Computed values

Q: What does DFT-r2SCAN give for a Zn atom (bonded to 5 O; 3.06 Å from the defect) at an O vacancy holding one H (charge +1; as H on metal; the missing O was bonded to 1 In and 2 Zn; nearest metals Zn at 2.0 Å, In at 2.1 Å, Zn at 2.3 Å, Ga at 2.8 Å and Ga at 3.0 Å) in amorphous-phase InGaZnO4 (remark: such values missed their lab check; a learned potential made the glass; the sign means little, as η is near 1)?
A: The ⁶⁷Zn quadrupole coupling constant (C_Q) is 23.8 MHz and the electric field gradient asymmetry parameter is 0.98.